Simulation summary

At the PBEsol level, arsenic at the tellurium position (As_Te) in tetragonal CuZn2GaTe4 in I-42m, #121 (1 out of 20) (remark: doubtful) shows a substitution energy of 0.67 eV.

At the AM05 level, ruthenium at the cobalt position (Ru_Co) in trigonal Co2AlSi2 in P-3m1, #164 (1 out of 12) (remark: doubtful: it includes the strain energy of another functional's geometry) shows a substitution energy of 0.70 eV.

According to PBEsol, gallium at the silicon position (Ga_Si) in orthorhombic Fe5Al2Si in Fmmm, #69 (1 out of 4) has a substitution energy of 1.40 eV.

According to HSE06, phosphorus at the tellurium position (P_Te) (8-fold site) in tetragonal Ni6GeTe2 in I4mm, #107 (1 out of 8) has a substitution energy of -0.90 eV.

According to r2SCAN, barium at the potassium position (Ba_K) (site 1 of 2) in trigonal K3Ta2PbO9 in P-3m1, #164 (1 out of 6) has a substitution energy of -4.89 eV.

According to HSE06, gold at the germanium position (Au_Ge) in cubic Mn3Ge in Pm-3m, #221 (1 out of 8) (remark: doubtful: it includes the strain energy of another functional's geometry) has a substitution energy of 0.70 eV.

According to r2SCAN, Hg substituting for In in LaNi2In in Pmma (1 in 8) has a substitution energy of 0.22 eV.

At the HSE06 level, Al substituting for Cd (site 3 of 3) in Cd3AsI3 in Pm (1 in 12) (remark: doubtful: it includes the strain energy of another functional's geometry) shows a substitution energy of 1.00 eV.

According to r2SCAN, phosphorus at the tellurium position (P_Te) (site 1 of 2) in cubic Pd13Te3 in Fd-3m, #227 (1 out of 6) has a substitution energy of -0.88 eV.

At the WC level, Zn substituting for Au (site 1 of 3) in La2Au4Al3Si in P-4m2 (1 in 16) (remark: doubtful: it includes the strain energy of another functional's geometry) shows a substitution energy of 0.68 eV.

At the HSE06 level, In substituting for Ga in Ga4GeSb2Te in I-42m (1 in 16) (remark: doubtful: it includes the strain energy of another functional's geometry) shows a substitution energy of 0.17 eV.

According to PET-OMat-S (machine-learned potential), platinum at the cobalt position (Pt_Co) in hexagonal SrCo2Al9 in P6/mmm, #191 (1 out of 4) has a substitution energy of -0.70 eV.

At the HSE06 level, gallium at the silicon position (Ga_Si) (8-fold site) in hexagonal BaPd6Si4 in P-6m2, #187 (1 out of 12) shows a substitution energy of -0.26 eV.

At the r2SCAN level, gallium at the cadmium position (Ga_Cd) (next to 3 S and 1 Se) in triclinic Cd6S4SeTe in P1, #1 (1 out of 24) shows a substitution energy of 1.06 eV.

According to PBEsol, indium at the zinc position (In_Zn) (site 1 of 3) in monoclinic Mg2Zn5O7 in C2/m, #12 (1 out of 15) (remark: doubtful) has a substitution energy of 1.32 eV.

At the PET-OMat-S (machine-learned potential) level, chromium at the silver position (Cr_Ag) in trigonal AgAlS2 in P3m1, #156 (1 out of 9) shows a substitution energy of 0.49 eV.